Computed values

According to rev-vdW-DF2, interstitial F in the subsurface of Sc-terminated ScSi(010) (axes c < a < b, the most weakly bound atom of an adsorbed layer of 10.3 F atoms/nm² (6 per cell), with the others left on the surface, most stable site 2.15 to 4.3 Å deep) has a ν_min(F) (lowest of 3 modes, fixed host) of 303 cm-1, a frequency ν of the second stiffest of the three localized F modes with the host held fixed of 332 cm-1 and a highest of the three F normal-mode frequencies in a rigid host of 358 cm-1.